Calculated properties

At the r²SCAN level, monoclinic GaCuCa2 (P21/m) shows an absolute value of the nuclear quadrupole coupling constant of gallium of 13.0 MHz and a Ga NQR frequency ν_NQR (highest line) of 6.51 MHz. According to r²SCAN, tetragonal Ga3Au4Sr2Ge (P-4m2) has an absolute value of the nuclear quadrupole coupling constant of germanium of 31.3 MHz and a Ge NQR frequency ν_NQR (highest line) of 5.22 MHz.